When CH₃CH(CH₃)OH(ads) → CH₃CH(CH₃)O(ads) + H(ads) on Ir(111) at a PF₃ precoverage of 2.9 nm⁻² (1.03 nm² cell) is calculated with harmonic transition-state theory on rev-vdW-DF2 (remark: this method missed its lab check on clean surfaces' barriers; may be too fast, as any rise to the separated fragments isn't counted), the 200 °C forward rate constant, log10(k/s⁻¹) is 6.5, the 300 °C forward rate constant, log10(k/s⁻¹) is 7.5 and the 400 °C forward rate constant, log10(k/s⁻¹) is 8.2.

When CH₃OH(ads) → CH₃O(ads) + H(ads) on Ru(101̄5) at a CO precoverage of 8.9 nm⁻² (1.35 nm² cell) is calculated with harmonic transition-state theory on RPBE//rev-vdW-DF2 (remark: the layer rearranges into a higher form than its reference, and a lower one may exist; the search may have missed a lower arrangement of the layer; the reactant is unbound in this method, so this means little), the 200 °C forward rate constant, log10(k/s⁻¹) is 8.9, the 300 °C forward rate constant, log10(k/s⁻¹) is 9.7 and the 400 °C forward rate constant, log10(k/s⁻¹) is 10.2.

When the reaction SiCl2* → SiCl* + Cl* on Rh(100) is calculated with harmonic transition-state theory on rev-vdW-DF2 (remark: this method missed its lab check on barriers; the saddle is mainly another motion than the bond's breaking), the 200 °C forward rate constant, log10(k/s⁻¹) is 10.4, the 300 °C forward rate constant, log10(k/s⁻¹) is 10.7, the 400 °C forward rate constant, log10(k/s⁻¹) is 11.0, the log10 k_b (s⁻¹ per site, unit coverages) at 300 °C is -0.8 and the log10 of the probability of reaction per surface impingement from the gas at 300 °C is 0.0.